compound  symmetry  case  method  surface energy γ [J m⁻²]
CrTaO4  I41md  (110) surface  r²SCAN  1.45
MgZr3Zn4  I4/mmm  (116) surface  r²SCAN  1.71
defect chalcopyrite CdIn₂Te₄ (100) surface  -  -  r2SCAN+rVV10  0.50
Mn₅Co₃ (100) surface  Cmmm, No. 65  -  r²SCAN  2.31
ordered CdSe₀.₂S₀.₈ (112̄0) surface  R3m, No. 160  -  r2SCAN+rVV10  0.55
Cu₂GeSe₂S (010) surface  Cmc2₁, No. 36  -  r²SCAN  0.31
C₆H₁₄N₄ (110) surface  C2/c, No. 15  -  r2SCAN+rVV10  0.15
Hf5Ge3  P63/mcm  (0001) surface  r²SCAN  1.89